Calculated properties

| Compound | Theory | Remark | Harmonic Gibbs free energy of adsorption at 10 Pa and 200 °C [eV] | Harmonic Gibbs free energy of adsorption at 10 Pa and 300 °C [eV] | Harmonic Gibbs free energy of adsorption at 10 Pa and 400 °C [eV] |
|---|---|---|---|---|---|
| CH3CH2NCH2 adsorbed on the (10-11) facet of Ni2Al3 with Al as the terminating layer | RPBE//rev-vdW-DF2 | the same calculation in rev-vdW-DF2 missed its lab check on binding energies | -0.32 | -0.04 | 0.24 |